Computed values

According to DFT-r2SCAN, Ni5Cu5Zn2 in C2/m has an unscreened free-electron (Drude) plasma energy of 4.70 eV, a smallest principal Drude plasma energy ħω_p of 3.75 eV, a lowest bulk plasmon energy of 10.82 eV, a negative of the ratio of the real to the imaginary part of the permittivity at 633 nm of 0.44, a solar absorptance of an opaque sample of 34 % and a fraction of daylight transmitted by a 10-nm-thick film of 25 %.
According to DFT-r2SCAN, HfNiZnAl in F-43m has an unscreened free-electron (Drude) plasma energy of 5.28 eV, a lowest bulk plasmon energy of 16.23 eV, an interband absorption onset energy of 0.79 eV, a solar absorptance of an opaque sample of 47 %, a fraction of daylight transmitted by a 10-nm-thick film of 33 % and a mean interband ε″ (800–2500 nm) of 14.
At the DFT-r2SCAN level, CuAgAuAl in F-43m shows an unscreened free-electron (Drude) plasma energy of 8.86 eV, a lowest bulk plasmon energy of 2.38 eV, a width of the transparent window on the high-energy side of the plasmon of 0.00 eV, a negative of the ratio of the real to the imaginary part of the permittivity at 633 nm of 7.3, a solar absorptance of an opaque sample of 20 % and a fraction of daylight transmitted by a 10-nm-thick film of 68 %.
At the DFT-r2SCAN level, La3 Pd2 Sn3 in Cmcm shows an unscreened free-electron (Drude) plasma energy of 2.27 eV, a smallest principal Drude plasma energy ħω_p of 1.68 eV, a lowest bulk plasmon energy of 12.40 eV, a solar absorptance of an opaque sample of 51 %, a fraction of daylight transmitted by a 10-nm-thick film of 28 % and a width of the energy range where the principal components of Re ε differ in sign of 0.00 eV.
According to DFT-r2SCAN, Ge2 Ru2 Tb1 in I4/mmm has an unscreened free-electron (Drude) plasma energy of 4.41 eV, a smallest principal Drude plasma energy ħω_p of 3.79 eV, a lowest bulk plasmon energy of 15.40 eV, a solar absorptance of an opaque sample of 50 %, a fraction of daylight transmitted by a 10-nm-thick film of 30 % and a width of the energy range where the principal components of Re ε differ in sign of 0.00 eV.
At the DFT-r2SCAN level, As2 Au1 Ni1 in P-3m1 shows an unscreened free-electron (Drude) plasma energy of 5.76 eV, a smallest principal Drude plasma energy ħω_p of 4.78 eV, a lowest bulk plasmon energy of 17.22 eV, a negative of the ratio of the real to the imaginary part of the permittivity at 633 nm of 0.47, a solar absorptance of an opaque sample of 34 % and a fraction of daylight transmitted by a 10-nm-thick film of 20 %.
At the DFT-r2SCAN level, C5 Ta1 Ti5 in C2/m shows an unscreened free-electron (Drude) plasma energy of 3.34 eV, a smallest principal Drude plasma energy ħω_p of 3.16 eV, a lowest bulk plasmon energy of 22.65 eV, a solar absorptance of an opaque sample of 48 %, a fraction of daylight transmitted by a 10-nm-thick film of 30 % and a width of the energy range where the principal components of Re ε differ in sign of 0.00 eV.
According to DFT-r2SCAN, Rh3 Ti1 Zn2 in P4/mmm has an unscreened free-electron (Drude) plasma energy of 3.97 eV, a smallest principal Drude plasma energy ħω_p of 3.87 eV, a lowest bulk plasmon energy of 13.08 eV, a solar absorptance of an opaque sample of 44 %, a fraction of daylight transmitted by a 10-nm-thick film of 24 % and a width of the energy range where the principal components of Re ε differ in sign of 0.00 eV.
According to DFT-r2SCAN, C1 Mg1 Nb2 in P6_3/mmc has an unscreened free-electron (Drude) plasma energy of 2.41 eV, a smallest principal Drude plasma energy ħω_p of 2.28 eV, a lowest bulk plasmon energy of 12.32 eV, a solar absorptance of an opaque sample of 46 %, a fraction of daylight transmitted by a 10-nm-thick film of 29 % and a width of the energy range where the principal components of Re ε differ in sign of 0.00 eV.
According to DFT-r2SCAN, Ca1 Mn2 Si2 in I4/mmm has an unscreened free-electron (Drude) plasma energy of 1.78 eV, a lowest bulk plasmon energy of 15.81 eV, a solar absorptance of an opaque sample of 54 %, a fraction of daylight transmitted by a 10-nm-thick film of 21 %, a width of the energy range where the principal components of Re ε differ in sign of 0.00 eV and a mean interband ε″ (800–2500 nm) of 11.
According to DFT-r2SCAN, LaYPdAu in Amm2 has an unscreened free-electron (Drude) plasma energy of 4.03 eV, a smallest principal Drude plasma energy ħω_p of 3.18 eV, a lowest bulk plasmon energy of 11.63 eV, a negative of the ratio of the real to the imaginary part of the permittivity at 633 nm of 0.06, a solar absorptance of an opaque sample of 42 % and a fraction of daylight transmitted by a 10-nm-thick film of 36 %.
At the DFT-r2SCAN level, Cu12Au3Zn in P4/mmm shows an unscreened free-electron (Drude) plasma energy of 7.89 eV, a smallest principal Drude plasma energy ħω_p of 7.83 eV, a negative of the ratio of the real to the imaginary part of the permittivity at 633 nm of 1.6, a solar absorptance of an opaque sample of 20 %, a fraction of daylight transmitted by a 10-nm-thick film of 42 % and a width of the energy range where the principal components of Re ε differ in sign of 0.00 eV.